bare Ge(111), with adatoms and rest atoms (2×2), etch step PF3(g) → F (on 1 Ge) + PF2 (on 1 Ge) (PF3 breaking its P-F bond), 1.66 nm² supercell / r²SCAN+rVV10 (remark: its k-points omit Γ, so the gap may be too wide) / position of the slab's highest filled level prior to reaction, with the vacuum level set to zero: -4.79 eV / vacuum-referenced lowest unoccupied eigenvalue of the slab prior to the step: -4.20 eV
(100) silicon with a 2×1 dimer reconstruction and every dimer atom singly H-terminated, etch step (*Si)2(*SiH)SiF + HF(g) + H2O(g) → (*Si)(*SiH)SiF2 + *SiH + H2O(g) (HF breaking the Si-Si back bond, with H2O as the proton's relay; doped with P; P in place of a subsurface Si, two bonds from the site), 1.18 nm² supercell / r²SCAN+rVV10 (remark: for very heavy doping, and the dopant's effect is uncertain by about 0.1 eV; its k-points omit Γ, so the gap may be too wide) / vacuum-aligned highest occupied level of the product slab, free of gaseous products: -4.90 eV / vacuum-referenced energy of the slab's lowest unoccupied state after reaction and desorption of any volatile product: -4.17 eV
amorphous Si3N4 substrate covered with NH2 at 4.3 per nm² and NH at 4.3 per nm², etch step (*N)3Si(OH) + H2O(g) + H2O(g) → (*N)2Si(OH)2 + *NH + H2O(g) (H2O breaking the Si-N back bond, with a second H2O as the proton's relay), at the Si atom initially bonded to one O (1.65 Å) and three N (1.73, 1.78, 1.79 Å), 1.78 Å bond cleaved, 1.16 nm² surface cell / r²SCAN+rVV10 (remark: one patch of a glass that a learned potential made; one site of one small amorphous model; the surface is metastable, as it has a lower form) / position of the slab's highest filled level prior to reaction, with the vacuum level set to zero: -4.58 eV / vacuum-referenced lowest unoccupied eigenvalue of the slab prior to the step: -0.79 eV / dipole change Δμ per cell along the outward surface normal (TS minus starting surface): -0.11 e Å / partial atomic charge (Hirshfeld) of the reacting N in the transition structure: -0.30 e
pristine rutile SnO2(110), etch step *Sn + *OH + HCl(g) → *Sn-Cl + H2O(g) (HCl turning OH into H2O; once the site has reacted with 1 HCl), 1.29 nm² supercell / r²SCAN+rVV10 (remark: sensitive to the slab's thickness) / position of the slab's highest filled level prior to reaction, with the vacuum level set to zero: -7.82 eV / vacuum-referenced lowest unoccupied eigenvalue of the slab prior to the step: -6.39 eV / vacuum-aligned highest occupied level of the product slab, free of gaseous products: -8.19 eV / vacuum-referenced energy of the slab's lowest unoccupied state after reaction and desorption of any volatile product: -6.84 eV
α-cristobalite SiO2(101) with 4.9 single silanols per nm², reaction O-SiH2I* + N2O → O-SiHI(OH)* + N2 (oxidant's insertion; following O-H* + SiH2I2 → O-SiH2I* + HI; the grafted Si is bonded to one O of the surface), 1.63 nm² cell / r²SCAN+rVV10 / ε_HOMO of the starting slab relative to the vacuum level: -7.12 eV / lowest unoccupied eigenvalue of the slab prior to the step (E_vac = 0): -1.46 eV / outward dipole change Δμ per cell (TS − initial surface): 0.08 e Å / Hirshfeld (stockholder) charge of the reacting Si atom in the transition structure: 0.35 e
(-111) surface of monoclinic HfO2, hydroxylated with 2.3 terminal and 2.3 bridging OH per nm², reaction O-H* + GeCl4 → O-GeCl3* + HCl (first ligand exchange), 1.31 nm² surface cell / r²SCAN+rVV10 / ε_HOMO of the starting slab relative to the vacuum level: -7.02 eV / lowest unoccupied eigenvalue of the slab prior to the step (E_vac = 0): -2.18 eV
Si0.5Ge0.5(100)-(2×1), with one Cl on each dimer atom, etch step (*Si)GeCl3 + *Ge-Cl → *Si + *Ge + GeCl4(g) (GeCl4 leaving, with a neighbour's Cl; once the site has reacted with 2 Cl2), at the Ge that starts bonded to Cl at 2.18, Cl at 2.18, Cl at 2.19, Cl at 2.78 and Si at 2.53 Å, whose 2.53 Å bond breaks, 1.22 nm² cell / r²SCAN+rVV10 (remark: includes the strain of a crowded layer; its k-points omit Γ, so the gap may be too wide; one random arrangement of the alloy) / position of the slab's highest filled level prior to reaction, with the vacuum level set to zero: -6.57 eV / vacuum-referenced lowest unoccupied eigenvalue of the slab prior to the step: -5.03 eV
bare In0.5Ga0.5As(110) slab, etch step Cl2(g) → Cl (on 1 As) + Cl (on 1 Ga) (Cl2 breaking its Cl-Cl bond), 1.46 nm² supercell / r²SCAN+rVV10 (remark: its k-points omit Γ, so the gap may be too wide; the alloy is an ordered stand-in) / position of the slab's highest filled level prior to reaction, with the vacuum level set to zero: -5.39 eV / vacuum-referenced lowest unoccupied eigenvalue of the slab prior to the step: -3.75 eV
bare bixbyite In2O3(111), etch step *InBr2 + HBr(g) → *InBr2-Br + H (on 1 Br), where Br is shared with In (HBr splitting its H-Br bond; once the site has reacted with 2 HBr), 1.78 nm² cell / r²SCAN+rVV10 (remark: the reference surface relaxed to a lower form; the site starts with other ligands than the equation's) / position of the slab's highest filled level prior to reaction, with the vacuum level set to zero: -6.37 eV / vacuum-referenced lowest unoccupied eigenvalue of the slab prior to the step: -4.98 eV / dipole change Δμ per cell along the outward surface normal (TS minus starting surface): -0.13 e Å
hydroxylated hexagonal La2O3(0001), with 10.0 OH per nm², reaction O-H* + HfCp(NMe2)3 → O-Hf(C5H5)(NMe2)2* + HNMe2 (first ligand exchange), 1.20 nm² cell / r²SCAN+rVV10 / ε_HOMO of the starting slab relative to the vacuum level: -4.62 eV / lowest unoccupied eigenvalue of the slab prior to the step (E_vac = 0): -0.86 eV / outward dipole change Δμ per cell (TS − initial surface): -0.35 e Å
amorphous InGaZnO4 with 6.9 OH per nm², reaction O-H* + AlEt3 → O-AlEt2* + C2H6 (first ligand exchange), 1.16 nm² cell / r²SCAN+rVV10 (remark: one patch of a glass that a learned potential made) / vacuum-aligned highest occupied eigenvalue of the slab in the final state without any gas-phase product: -5.64 eV / E_LUMO − E_vac of the slab after reaction, with any gaseous byproduct removed: -4.50 eV / outward dipole of the supercell after the reaction and removal of any gaseous by-product, minus that of the pre-reaction surface: -0.32 e Å
hydroxylated α-Al2O3(0001), with 15.3 bridging OH per nm², reaction O-H* + O-In(OH)2* → (O)2In(OH)* + H2O (condensation; following O-H* + InMe3 → O-InMe2* + CH4 and then O-InMe2* + H2O → O-InMe(OH)* + CH4 and then O-InMe(OH)* + H2O → O-In(OH)2* + CH4; the grafted In is bonded to one O and two OH of the surface), 1.37 nm² surface cell / r²SCAN+rVV10 / ε_HOMO of the starting slab relative to the vacuum level: -5.77 eV / lowest unoccupied eigenvalue of the slab prior to the step (E_vac = 0): -1.25 eV / outward dipole change Δμ per cell (TS − initial surface): 0.06 e Å